Calculated properties

baddeleyite-type hafnium oxide, complex formed by a niobium dopant on a hafnium site and an yttrium dopant on a hafnium site, charge +1, spin 1/2, about C1 symmetry, nucleus: O with 3 Hf at 2.03 to 2.16 Å, 2.74 Å from the atom with the most spin
functional: r2SCAN on HSE06 geometries
¹⁷O nuclear quadrupole coupling e²Qq/h: -1.44 MHz
spin density integrated over the atom's Voronoi cell: 0.082 electrons

α-cristobalite SiO2(101) with 4.9 single silanols per nm², O atom (in C4H13N2O3Si; bonded to O and C) of the adsorbed product of the step O-SiH(NMe2)2* + O3 → O-SiH(NMe2)(NMeCH2-OOOH)* (earlier: SiH(NMe2)3 binds at O-H and loses NMe2 as HNMe2), coverage 0.61 per nm²
functional: r2SCAN on r2SCAN+rVV10 geometries
remark: the product may have lower forms; less sure, as electrons probably drifted into a level that the hole pulls down
final-state Bader charge of O, including the core-hole charge: -0.31 e
ΔN_Bader of the adsorbate (core-hole state minus ground state, overestimates charge transfer): 0.09

hydroxylated (1-102) surface of α-Al2O3 with OH coverages of 4.1 nm⁻² (terminal) and 4.1 nm⁻² (bridging), C atom (bonded to H and 2 C) of intact adsorbed acetylacetone (enol), θ = 0.82 nm⁻²
functional: r2SCAN ΔSCF on r2SCAN+rVV10 geometries
remark: not checked against measurements; at best metastable, as a reacted form is lower
C 1s CLS vs. gaseous acetylacetone (C site bonded to H and 2 C): -0.30 eV
initial-state part of the C 1s shift (relative to C bonded to H and 2 C in gaseous Hacac): 0.64 eV
final-state (screening) part of the C 1s shift (relative to C bonded to H and 2 C in gaseous Hacac): -0.94 eV

diamond cubic silicon, complex formed by arsenic on a lattice site and arsenic on a lattice site, net spin moment: 0 μB for charge +2, 1 μB for charge +1
functional: HSE06
remark: the pair isn't bound at some charges; such energies were too low in their lab check
vertical emission energy for radiative capture of an electron by the defect in charge state +2: 0.42 eV
optical ionization energy (vertical) for electron detrapping from charge +1: 0.80 eV
Eem for hole capture at q = +1 (vertical, if radiative): 0.33 eV
vertical absorption energy for exciting a valence band electron to the defect at charge +2: 0.72 eV

AlHI2(ads) → AlHI(ads) + I(ads) on Al/Cu-terminated θ-CuAl2(101)
functional: optB88-vdW//rev-vdW-DF2
remark: the same calculation in rev-vdW-DF2 missed its lab check
activation barrier relative to the adsorbed reactant: 0.00 eV
apparent activation barrier, referenced to the gas-phase reactant: -1.75 eV

β-silicon nitride [P63/m], complex formed by a carbon dopant on a silicon site and a hafnium dopant on a silicon site, charge +1, spin 1/2, about C1 symmetry, nucleus: Si with 4 N at 1.73 to 1.74 Å, 1.73 Å from the atom with the most spin
functional: PBEsol on HSE06 geometries
remark: the isotropic part lacks core polarization
isotropic hyperfine interaction with the ²⁹Si nucleus: 22.7 MHz
axial spin-dipolar term b of the ²⁹Si A-tensor (A∥ = a_iso + 2b): 0.74 MHz

hafnon (hafnium silicate), cobalt dopant on a hafnium site, net spin moment: 6 μB for charge +1, 5 μB for charge 0
functional: DD-r2SCAN
remark: the same atoms are lower as another defect; the spin is unsure; such values missed their lab check
vertical emission energy for radiative capture of an electron by the defect in charge state +1: 5.98 eV
vertical absorption energy for exciting a valence band electron to the defect at charge +1: 2.61 eV

H abstraction from CH3OH* forming CH2OH* and H* on Rh(111) functionalized with 1.3 acac per nm², 1.57 nm² cell, acac: acetylacetonate
functional: optB88-vdW//rev-vdW-DF2
remark: not checked against measurements
ΔE of reaction with adsorbates at infinite separation: 0.12 eV

an extra Rb atom in porous organosilicate glass (SiCOH) with two methyl groups to three Si, mean over cells' lowest sites
functional: DD-PBE0 on r2SCAN geometries
remark: not checked against measurements; the glass is a bond-switching model; charge or spin leaves the guest in some cells
trap level Et − Ev (0/+1): 8.37 eV

cubic AlP (aluminum phosphide) [F-43m], fully relaxed (111)[-1-12] shear deformation
functional: r2SCAN
relative change in shear-plane spacing at 21% shear strain: 1.2 %
relative change in shear-plane spacing at 24.5% shear strain: 1.8 %

Zn2SnO4 (P4122) with Hf/(Hf+Zn) = 3.12% (7.7×10²⁰ cm⁻³), r2SCAN cell dimensions of the dopant-free crystal, periodic neutral dopants on 6-coordinate sites with O ligands, spin-orbit effects excluded
functional: r2SCAN
remark: not checked against measurements
EF − EC: 1.368 eV

bare GaAs(110), C atom (bonded to 3 H and Ga; C-Ga 2.01 Å; one of 2 alike) of intact adsorbed GaMe3, coverage 0.74 per nm²
functional: HSE06 ΔSCF on r2SCAN+rVV10 geometries
remark: its lab check passed, but had no case like this; at best metastable, as a reacted form is lower
C 1s binding energy (referenced to the vacuum level of the adsorbate-free surface, calibrated to one measured line): 288.12 eV

body-centered cubic tantalum, germanium-vacancy complex, lowest-energy structure on the migration pathway
functional: PBEsol
remark: this method missed its lab check
Ω_rel: -11.3 Å³

rock salt ZnO with Li on 8.33% of the cation sites and Sc on 8.33% of the cation sites, stress-free, one quasi-random Zn40Li4Sc4O48 cell
functional: r2SCAN
remark: the same calculation in r2SCAN+rVV10 missed its lab check
energy relative to the wurtzite phase: 87.6 meV per formula unit

Fd-3m silicon host with vanadium impurities at 3.12% occupancy of the Si site (1.5×10²¹ cm⁻³), neutral dopants in a periodic supercell, undoped r2SCAN lattice parameters, without SOC
functional: HSE06 on r2SCAN geometries
remark: not checked against measurements; its carriers are neither clearly free nor bound; the valence band edge is ill-defined
mean energy of the minority-spin V d level in the valence band (above the valence band edge): -0.11 eV
bottom of the minority-spin V d level in the valence band (above the valence band edge): -0.12 eV
top of the minority-spin V d level in the valence band (above the valence band edge): -0.08 eV
filling of the minority-spin V d level in the valence band: 55 %
share on V of the minority-spin V d level in the valence band: 26 %

LaAlO3 glass, reaction La-O + H2 → La-H + H-O of one molecule with one La-O bond, for one 2.64 Å bond chosen as representative, with 7 O around the La under attack and 2 Al plus 1 La around the leaving O, at 92° and 113° to the bond
functional: r2SCAN+rVV10
remark: barely checked against measurements; a learned potential made the glass; other bonds change too; probably about 0.2 eV too low, to judge by coupled cluster on molecules; the search is unsure in glasses with a metal; the attacked bond doesn't fully break
transition-state energy relative to the gas-phase molecule and pristine glass: 1.85 eV
barrier to reaction from the molecule's energetically most favourable state beside the bond: 1.73 eV